## CH4 adsorbed on bare TaC(100), coverage 0.78 per nm², intact
rev-vdW-DF2 results
remark: the same calculation in r2SCAN+rVV10 missed its lab check
adsorbate binding energy E_b (more negative = stronger binding): -0.17 eV

## Mg3CdTe4 (P-43m, cubic), P atom occupying a Mg lattice site, alloy with an ordered atomic arrangement
DD-RSH-CAM results
P–Te nearest-neighbour bond length for charge 0: 2.70 Å
off-centre displacement of the P atom at charge 0: 0.57 Å
P–Te nearest-neighbour bond length for charge -1: 2.64 Å
off-centre displacement of the P atom at charge -1: 1.06 Å
P–Te nearest-neighbour bond length for charge -2: 2.49 Å
off-centre displacement of the P atom at charge -2: 2.32 Å

## O vacancy close to the o-HfO2(100)/a-SiO2 heterointerface, 4.5 Å inside o-HfO2 from interface #2, site with 3 Hf neighbours
DFT-HSE06 results
remark: one site in one model; a metastable level; this method missed its lab check
(-1/-2) charge transition level above the a-SiO2 VBM: 5.73 eV
trap level (-1/-2) below E_C of a-SiO2: 1.74 eV

## GaN (gallium nitride) (F-43m, cubic), [110] tensile deformation with full transverse and shear relaxation
DFT-r2SCAN results
volume strain ε_V in tension at ε = 1%: 0.5 %
volume strain ε_V in tension at ε = 2.5%: 1.2 %
volume strain ε_V in tension at ε = 5%: 2.2 %
volume strain ε_V in tension at ε = 7.5%: 3.2 %
volume strain ε_V in tension at ε = 10%: 4.0 %
volume strain ε_V in tension at ε = 12.5%: 4.7 %

## AlAs (aluminum arsenide) (F-43m, cubic), recoiling As atom, struck atom bonded to 4 Al, 144 atoms per cell, 0 K, momentum transfer along [1 0.08 0.09], 55° off the direction to a bonded atom, Al lying 4.5 Å downrange at a lateral offset of 1.5 Å
r2SCAN molecular dynamics results
remark: not checked against measurements
threshold displacement energy for any permanent damage: 13.7 eV
E_d (Frenkel defect, not necessarily of the primary knock-on atom): 13.7 eV

## α-Al2O3 (R-3c), F on O's site next to a vacancy of O, net spin 0 μB at charge +3 and 1 μB at charge +2, in a metastable form at charge +2
DFT-HSE06 results
remark: the pair isn't bound at some charges; such barriers missed their lab check, and real ones can be far lower
Marcus barrier height for electron trapping at the defect with charge +3: 1.05 eV
classical hole trapping barrier from configuration-coordinate potential energy curves, defect charge +2 before capture: 0.61 eV
ΔE_b for h⁺ capture (Marcus), initial charge state +2: 0.58 eV

## amorphous 10:1:1 indium-gallium-zinc oxide, O atom (bonded to 3 In and 1 Ga; 3.21 Å from the defect) at an O vacancy holding one H (charge +1; as H on metal; the missing O was bonded to 1 In, 1 Ga and 1 Zn; nearest metals Ga at 1.8 Å, Zn at 2.0 Å, In at 2.2 Å, In at 3.3 Å and In at 3.7 Å)
DFT-r2SCAN results
remark: not checked against measurements; a learned potential made the glass; the structure isn't a minimum in HSE06; without the cell's charged background, about 0.2 eV higher per unit of positive charge; with the core hole its sign may differ
O 1s XPS binding energy shift (initial-state approximation) referenced to the mean of all O sites in the defect-free film: -0.07 eV
O 1s binding energy shift in the initial-state approximation, relative to the same atom without the defect: 0.05 eV

## polar o-Hf0.5Zr0.5O2 co-doped on the cation sublattice with Si (3.12%) and Ce (3.12%), zero external stress, one Hf15Zr15SiCeO64 SQS supercell, one domain, index 1 for the long axis and 3 for the polar axis, pointing along P relative to fluorite
DFT-HSE06 results
remark: not checked against measurements
C44: 89 GPa
C55: 82 GPa
C66: 119 GPa

## Ir(111) with a (2×2) O adlayer at quarter-monolayer coverage in fcc hollows, band of the C-C stretch of CH bonded to two C and Ru (mixed with the bend of CH bonded to two C and Ru; C-C stretch of CH2 bonded to two C; the 3rd highest in wavenumber of 4 such; one mode per cell) at the reacting site after the step Ru(EtCp)2 → C14H17Ru* + H* (Ru(EtCp)2 dissociates at a C-H bond of an ethyl's CH3), in-plane cell area of 1.0 nm²
r2SCAN+rVV10 results
remark: the product may have lower forms
⟨d⟩ of the stretching bonds: 1.429 Å
Cartesian force constant of the bonded pair projected onto the bond axis: 27.8 eV/Å²
assigned motion's contribution to the vibrational band: 35 %

## rhombohedral perovskite lanthanum aluminate, defect pair of a Mg atom occupying an Al lattice site and a N atom occupying an O lattice site, most stable configuration of each charge state
DFT-HSE06 results
remark: rough, as the host's stress is far from linear; not checked against measurements
algebraically smallest eigenvalue of P_ij, the elastic dipole tensor, in the +4 charge state with E_F at the valence-band edge (positive if the crystal expands): 13.2 eV
second-largest principal value of the elastic dipole tensor P_ij at q = +4 with the Fermi level at the valence band edge (positive sign for expansion): 29.1 eV
largest elastic dipole eigenvalue at charge +4, Fermi energy at the valence-band maximum (positive if the lattice expands): 41.2 eV

## bare hexagonal La2O3(0001), etch step *OH + *OH → *O + H2O(g) (H2O forming from OH and a neighbouring OH; once the site has reacted with 2 HBr), 1.20 nm² cell
r2SCAN+rVV10 results
remark: not checked against measurements; the initial surface may have a lower form
activation energy: 1.12 eV

## rutile tin dioxide (P4_2/mnm, tetragonal), Ca atom occupying a Sn lattice site, charge 0, spin 1, about C2v symmetry, nucleus: Sn with 6 O at 1.99 to 2.08 Å, 4.78 Å from the atom with the most spin, mean of 2 alike
r2SCAN on HSE06 geometries results
remark: the isotropic part lacks core polarization
¹¹⁹Sn isotropic hyperfine parameter: 11.4 MHz
anisotropic part (A∥ − a)/2 of the ¹¹⁹Sn hyperfine interaction: 0.14 MHz

## Sr-doped tetragonal (P42/nmc) Hf0.5Zr0.5O2 with Sr on 3.12% of cation sites and compensating vacancies on 1.56% of O sites, -3% biaxial strain relative to the polar phase's (111) plane, lowest-energy orientation for this phase, one Zr16Hf15SrO63 SQS cell
r2SCAN+rVV10 results
remark: not checked against measurements; the tetragonal cell is distorted, and is tetragonal only on average
calculated band gap (counting any defect levels): 4.28 eV

## SiH2CH3 adsorbed on Si-terminated tetragonal MoSi2(112) precovered with 5.6 I per nm², 1.24 nm² cell
optB88-vdW//rev-vdW-DF2 results
remark: the same calculation in rev-vdW-DF2 missed its lab check on clean surfaces; the layer rearranges into a higher form than its reference, and a lower one may exist; the search may have missed a lower arrangement of the layer
formation energy E_f with respect to gaseous CH4, SiH4 and H2: 0.35 eV
E_ads − E_ads(clean surface), positive if weaker: 1.01 eV

## β-Si3N4(0001) functionalized with 6.0 NH2 and 6.0 NH per square nanometer, reaction Ga-N-H* + SiH2Cl2 → Ga-N-SiH2Cl* + HCl (next cycle's ligand exchange; following N-H* + GaMe3 → N-GaMe2* + CH4 and then N-GaMe2* + NH3 → N-GaMe(NH2)* + CH4 and then N-GaMe(NH2)* + NH3 → N-Ga(NH2)2* + CH4; the grafted Ga is bonded to one N and one NH2 of the surface), in-plane supercell area of 1.50 nm²
HSE06-D3(BJ)//r2SCAN+rVV10 results
calculated thin-slab E_g including surface states prior to reaction: 4.24 eV
E_HOMO − E_vac of the slab before the reaction step: -5.10 eV
energy of the slab's lowest unoccupied state relative to the vacuum level before reaction: -0.86 eV
calculated thin-slab band gap including surface states after the reaction and removal of any gaseous product: 4.52 eV
vacuum-referenced highest occupied level of the reacted slab once any volatile product has desorbed: -5.58 eV
vacuum-aligned lowest empty level of the slab after reaction and purge of any gaseous product: -1.06 eV

## the reaction SiH2I2* → SiH2I* + I* on Ru/Si-terminated CsCl-type RuSi(110) precovered with 5.1 I per nm², 0.97 nm² cell
RPBE//rev-vdW-DF2 results
remark: the barrier may be too low, as DFT didn't follow the whole path
E_TS − E(separately adsorbed products): 1.15 eV
transition-state energy referenced to the vapour-phase reactant: 2.06 eV

## 4H-silicon carbide, Ru atom occupying a Si lattice site, 4H polytype, charge -1, spin 1/2, on the hexagonal site of Si, about Cs symmetry, nucleus: Si with 4 C at 1.86 to 1.90 Å, 3.09 Å from the atom with the most spin
PBEsol on HSE06 geometries results
N↑ − N↓ in the atom's Voronoi cell: 0.033 electrons

## amorphous 2:3:1 indium-gallium-zinc oxide, O atom (bonded to 2 In and 1 Ga; 2.93 Å from the defect) at an O vacancy holding two H (charge 0; as two H on metals; the missing O was bonded to 1 In and 2 Ga; nearest metals Ga at 2.0 Å, In at 2.1 Å, Ga at 2.5 Å, In at 3.0 Å and Ga at 3.4 Å)
DFT-r2SCAN results
remark: such values missed their lab check; a learned potential made the glass
¹⁷O quadrupolar coupling constant C_Q: 4.90 MHz
EFG asymmetry parameter η: 0.50

## H-substituted TaSi2(10-12) (Si-terminated, one Si → H, site depth 0.4 Å), H displaced to one side of the vacant site, energy includes forming the vacancy
r2SCAN+rVV10 on rescaled rev-vdW-DF2 geometries results
remark: the same calculation in rev-vdW-DF2 missed its lab check on pure metals
H-for-Si substitution energy vs. ½ H2(g) and bulk Si: 0.31 eV
E_seg (vs. equivalent site 4.2 Å deep, negative when this site is preferred): -2.15 eV

## InGaZnO4 (IGZO) (P2/m, monoclinic), defect pair of a F atom occupying an O lattice site and a Li atom occupying a Zn lattice site, cation-ordered model, O sublattice site surrounded by 3 In + 1 Zn at 2.12 Å on average, spin moment 1 μB at charge +1 and 0 μB at charge 0, higher-energy local minimum at charge +1
HSE06 + one-dimensional multiphonon theory results
remark: other routes probably dominate; such values missed their lab check badly, and real capture can be far faster
direct nonradiative multiphonon electron capture cross section at room temperature, initial charge state +1: 8.9e-23 cm²
direct nonradiative multiphonon electron capture cross section at T = 150 K, initial charge state +1: 3.4e-24 cm²
direct nonradiative multiphonon electron capture cross section at T = 450 K, initial charge state +1: 1.1e-21 cm²
electron capture coefficient C_n at room temperature by direct multiphonon capture, initial charge state +1: 2.1e-15 cm³/s
E_σ for electron capture near 300 K, initial charge state q = +1: 0.16 eV

## SrTiO3 (strontium titanate) (Pm-3m, cubic), (110) surface, cubic perovskite structure, 16.6 Å slab, with a stepped cut in a cell of 5.52 × 7.81 Å, for the outermost O atom
DFT-r2SCAN results
remark: in r2SCAN the structure is unstable, or nearly so, even before it's strained; may depend on the slab's thickness
Bader effective charge Q: -1.19 e
shortest O-Ti interatomic distance: 1.749 Å

## O2 on As-dimer-terminated GaAs(100)-(2×2) with an H coverage of one per dimer, not dissociated, surface concentration 0.78E14 cm-2
HSE06-D3//r2SCAN+rVV10 results
remark: not checked against measurements; a bond of the surface opens
adsorbate binding energy E_b (more negative = stronger binding): -0.90 eV

## cubic Y2O3 (Ia-3), Si on Y's site next to Zr on Y's site, charge 0, C1 symmetry, atom: the defect's Si, with 3 O and 3 Y as neighbours
DFT-r2SCAN results
Einstein wavenumber ν̃_E in the stiffest direction with the remaining atoms held fixed: 546 cm-1
middle principal Einstein frequency of the atom with the rest of the lattice held fixed: 521 cm-1
Einstein wavenumber along the softest principal axis (all other atoms fixed): 458 cm-1

## polar o-Hf0.5Zr0.5O2 co-doped on the cation sublattice with Ga (3.12%) and P (3.12%), fully relaxed at zero stress, one Hf15Zr15GaPO64 special quasirandom structure, uniform switching path that exchanges the polar and spacer layers
r2SCAN+rVV10 results
remark: not checked against measurements; another path to the same state is lower
activation barrier for ferroelectric switching: 73.4 meV per formula unit